When CoCl2 + SiH2 → Co(SiH2Cl)Cl (insertion, gas phase) is calculated with CCSD(T)//ωB97X-D3(BJ) (remark: the same calculation in ωB97M-V missed its lab check on transition metals' reaction enthalpies; the bond is only partly broken in the product), the reaction enthalpy at 298 K is -167.3 kJ/mol. When the gas-phase reaction Si(OCH3)3(CH2CH2CH3) + cyclo[OSiH2OSiH2OSiH2] → Si(OCH3)2(CH2CH2CH3)(OSiH2OSiH2OSiH2OCH3) (second reactant: a molecular model of a siloxane ring of three Si; surface modeled: silica) is calculated with PW6B95-D3(BJ)//ωB97X-D3(BJ) (remark: not checked against measurements), the reaction enthalpy at 298 K is -56.4 kJ/mol. We ran r²SCAN-D4//ωB97X-D3(BJ) on the gas-phase ligand-exchange reaction SiH2I2 + AlCl3 → SiHClI2 + AlHCl2 (remark: not checked against measurements) and found that its reaction enthalpy at 298 K is 59.7 kJ/mol. When the gas-phase reaction SiCl3OCH(CH3)2 → CH3CHCH2 + SiCl3OH is calculated with ωB97M-V//PBE0-D3(BJ) (remark: not checked against measurements), the reaction enthalpy at 298 K is 69.2 kJ/mol.